Task: estimate the harmonic transition-state theory on rev-vdW-DF2 result for the reaction Rh(cyclo[CH2CH2CHCHCH2CHCHCH])(Cp)* → Rh(Cp)* + cyclo[CH2CH2CHCHCH2CHCHCH]* on Rh(211) (remark: this method missed its lab check on barriers; an adsorbate's ring lies on the surface, and has nearly left its metal).
Answer: log10 of the forward rate constant in s⁻¹ (200 °C) 11.4, log10 of the forward rate constant in s⁻¹ (300 °C) 11.7, log10 of the forward rate constant in s⁻¹ (400 °C) 12.0 and log10 of the backward rate constant in s⁻¹ (300 °C, per site at unit coverages) 5.0

Q: What does harmonic transition-state theory on optB88-vdW//rev-vdW-DF2 give for SiH<sub>2</sub>I<sub>2</sub>* scission to SiH<sub>2</sub>I* + I* over Ni-terminated δ-phase Ni<sub>2</sub>Si (100) (lattice axes b < a < c) carrying 2.9 preadsorbed CH<sub>2</sub>CHCH<sub>2</sub> per nm² (surface cell area 1.05 nm²) (remark: the same calculation in rev-vdW-DF2 missed its lab check on clean surfaces' barriers; the layer rearranges into a higher form than its reference, and a lower one may exist; it may split as it lands; the barrier may be too high, as the path starts above the reactants' lowest state; the saddle has no imaginary mode on a rigid slab; the barrier may be too low, as DFT didn't follow the whole path)?
A: The log10 of the forward rate constant in s⁻¹ (200 °C) is 1.6, the log10 of the forward rate constant in s⁻¹ (300 °C) is 3.5 and the log10 of the forward rate constant in s⁻¹ (400 °C) is 4.7.

Task: estimate the harmonic transition-state theory on optB88-vdW//rev-vdW-DF2 result for the reaction Cu(hfac)(cod)* → Cu(cyclo[CH2CH2CHCHCH2CHCHCH])(hfac)* + H* on Al-terminated θ-CuAl2(001) precovered with 21.9 Cu per nm² (1.83 nm² cell, cod: 1,5-cyclooctadiene, hfac: hexafluoroacetylacetonate) (remark: the same calculation in rev-vdW-DF2 missed its lab check on clean surfaces' barriers; the surface itself rearranges; the layer rearranges into a lower form than its reference; an adsorbed state may be short-lived; it may split as it lands; the barrier may be far too high, as the path may not begin at the reactant's lowest pose; counts from the reactant's rearranged layer; the top may be too high, as its layer is in a higher form than the reactant's; the layer is metastable; may be too fast, as any rise to the separated fragments isn't counted).
Answer: log10 of the forward rate constant in s⁻¹ (200 °C) 1.2, log10 of the forward rate constant in s⁻¹ (300 °C) 3.2 and log10 of the forward rate constant in s⁻¹ (400 °C) 4.6

Task: estimate the harmonic transition-state theory on rev-vdW-DF2 result for the reaction CoCp(CO)2* → CoCp(CO)* + CO* on Co/Si-terminated CoSi(100) precovered with 20.5 Co per nm² (1.56 nm² cell) (remark: this method missed its lab check on clean surfaces' barriers; a pose with a barely broken bond is lower; an adsorbate's ring lies on the surface, and has nearly left its metal; an adsorbed state may be short-lived; it may split as it lands; no saddle was found on the path; may be too fast, as any rise to the separated fragments isn't counted).
Answer: log10 of the forward rate constant in s⁻¹ (200 °C) 12.7, log10 of the forward rate constant in s⁻¹ (300 °C) 12.8 and log10 of the forward rate constant in s⁻¹ (400 °C) 12.8

Task: estimate the harmonic transition-state theory on RPBE//rev-vdW-DF2 result for Co(CO)<sub>3</sub>(NO)* → Co(CO)<sub>3</sub>* + NO* on Si-terminated CoSi<sub>2</sub>(111) with 5.4 CH<sub>3</sub> nm⁻² preadsorbed (surface cell area 1.12 nm²) (remark: the surface itself rearranges; may be too fast, as any rise to the separated fragments isn't counted; the reactant is unbound in this method, so this means little).
Answer: log10 of the forward rate constant in s⁻¹ (200 °C) 8.2, log10 of the forward rate constant in s⁻¹ (300 °C) 9.0 and log10 of the forward rate constant in s⁻¹ (400 °C) 9.6

Task: estimate the harmonic transition-state theory on r2SCAN+rVV10//rev-vdW-DF2 result for the dissociation of adsorbed CH<sub>3</sub>CH<sub>2</sub>I into adsorbed C<sub>2</sub>H<sub>5</sub> and I on PF<sub>3</sub>-precovered Ru(0001) (2.9 PF<sub>3</sub> per nm²) (surface cell area 1.02 nm²) (remark: the same calculation in rev-vdW-DF2 missed its lab check on clean surfaces' barriers).
Answer: log10 of the forward rate constant in s⁻¹ (200 °C) 8.7, log10 of the forward rate constant in s⁻¹ (300 °C) 9.4, log10 of the forward rate constant in s⁻¹ (400 °C) 9.8 and log10 of the backward rate constant in s⁻¹ (300 °C, per site at unit coverages) -5.8

Q: What does harmonic transition-state theory on r2SCAN+rVV10//rev-vdW-DF2 give for Si<sub>3</sub>H<sub>8</sub>* scission to SiH<sub>3</sub>SiH<sub>2</sub>SiH<sub>2</sub>* + H* on Si-terminated IrSi (011) (axis convention b < a < c) precovered by 5.1 F nm⁻² (surface cell area 1.57 nm²) (remark: the same calculation in rev-vdW-DF2 missed its lab check on clean surfaces' barriers; an adsorbed state may be short-lived; it may split as it lands)?
A: The log10 of the forward rate constant in s⁻¹ (200 °C) is 11.0, the log10 of the forward rate constant in s⁻¹ (300 °C) is 11.3 and the log10 of the forward rate constant in s⁻¹ (400 °C) is 11.5.

Q: What does harmonic transition-state theory on optB88-vdW//rev-vdW-DF2 give for the surface reaction SiCl(CH<sub>3</sub>)<sub>3</sub>_ads → SiCl(CH<sub>3</sub>)<sub>2</sub>_ads + CH<sub>3</sub>_ads over W(110) (remark: the same calculation in rev-vdW-DF2 missed its lab check on barriers; the path may rise further; a lower path, on which other bonds change too, may exist; only an estimate, as no saddle converged; further bonds break past the saddle)?
A: The log10 of the forward rate constant in s⁻¹ (200 °C) is 3.5, the log10 of the forward rate constant in s⁻¹ (300 °C) is 4.9, the log10 of the forward rate constant in s⁻¹ (400 °C) is 5.9, the log10 of the backward rate constant in s⁻¹ (300 °C, per site at unit coverages) is -3.3 and the log10 of the reaction probability per collision from the gas (300 °C) is -4.8.

Q: What does harmonic transition-state theory on RPBE//rev-vdW-DF2 give for the reaction AlH2(Me-amd)* → AlH2* + Me-amd* on Al/Cu-terminated η2-CuAl(001) (axes b < c < a) (Me-amd: N,N'-dimethylacetamidinate)?
A: The log10 of the forward rate constant in s⁻¹ (200 °C) is 13.0, the log10 of the forward rate constant in s⁻¹ (300 °C) is 13.1, the log10 of the forward rate constant in s⁻¹ (400 °C) is 13.1, the log10 of the backward rate constant in s⁻¹ (300 °C, per site at unit coverages) is 7.5 and the log10 of the reaction probability per collision from the gas (300 °C) is -1.7.

Q: What does harmonic transition-state theory on optB88-vdW//rev-vdW-DF2 give for the BH<sub>3</sub>* → BH<sub>2</sub>* + H* step on the (111) facet of Ir precovered with 1.9 hfac per nm² (1.61 nm² cell, hfac: hexafluoroacetylacetonate) (remark: the same calculation in rev-vdW-DF2 missed its lab check on clean surfaces' barriers; no saddle was found on the path)?
A: The log10 of the forward rate constant in s⁻¹ (200 °C) is 12.3, the log10 of the forward rate constant in s⁻¹ (300 °C) is 12.7, the log10 of the forward rate constant in s⁻¹ (400 °C) is 13.0 and the log10 of the backward rate constant in s⁻¹ (300 °C, per site at unit coverages) is 12.5.

Task: estimate the harmonic transition-state theory on r2SCAN+rVV10//rev-vdW-DF2 result for the reaction (Cp)* → cyclo[CCHCHCHCH]* + H* on Si-terminated PtSi(011) (axes b < a < c) precovered with 15.8 Si per nm² (surface cell area 1.58 nm²) (remark: the same calculation in rev-vdW-DF2 missed its lab check on clean surfaces' barriers; the surface itself rearranges; the layer rearranges into a higher form than its reference, and a lower one may exist; an adsorbed state may be short-lived; the search may have missed a lower arrangement of the layer).
Answer: log10 of the forward rate constant in s⁻¹ (200 °C) 1.1, log10 of the forward rate constant in s⁻¹ (300 °C) 3.6 and log10 of the forward rate constant in s⁻¹ (400 °C) 5.3

Task: estimate the harmonic transition-state theory on r2SCAN+rVV10//rev-vdW-DF2 result for the reaction Ru(C6H6)(chd)* → Ru(C6H6)* + chd* on Al-terminated RuAl(100) precovered with 22.3 Ru per nm² (1.61 nm² cell, chd: 1,3-cyclohexadiene) (remark: the same calculation in rev-vdW-DF2 missed its lab check on clean surfaces' barriers; the surface itself rearranges; may include the slab's own magnetism; an adsorbate's ring lies on the surface, and has nearly left its metal; it may split as it lands; the search may have missed a lower arrangement of the layer; no saddle, and the path may rise further; may be too fast, as any rise to the separated fragments isn't counted).
Answer: log10 of the forward rate constant in s⁻¹ (200 °C) -5.4, log10 of the forward rate constant in s⁻¹ (300 °C) -2.1 and log10 of the forward rate constant in s⁻¹ (400 °C) 0.2